Calculations on HfLu3Pd4 (#8) (uniaxial [001] strain of +0.8%) with DFT-PBEsol yield a V/N of 19.7 A^3/atom. Calculations on AuCa2CuN (#123) with DFT-PBEsol yield a ρ0 × λ (∥ c) of 9.435 10⁻¹⁶ Ω m², a Poisson's ratio (Hill) of 0.277, an aggregate compressional wave velocity VP of 4.509 km/s, a S-wave velocity of the polycrystalline material of 2.505 km/s and an elastic-constant Debye temperature TD of 317.6 K. Calculations on ReS3TeW (#156) (sheared by +3.38% between the [0001] and [1-100] axes) with rVV10 (remark: without LO-TO splitting) yield a highest optical phonon frequency at Γ of 405 cm-1. With DFT-r2SCAN, we obtain for CuNbNi6 (#65) a largest Nb–ligand distance in the first coordination shell of 2.552 angstrom. With DFT-HSE06, we obtain for Al2AsInP2 (#119) (-4.5% (110) biaxial strain) a V/N of 21.8 A^3/atom. With DFT-HSE06, we obtain for TaNi (P4/mmm) an E_f of -0.07 eV/atom. With vdW-DF-C09, we obtain for InPd7 (#139) (uniaxial [100] strain of +2%) a calculated Eg of 0.00 eV. Calculations on Ni5V (#65) with MACE-MPA-0 (machine-learned potential) yield a V/N of 11.1 A^3/atom.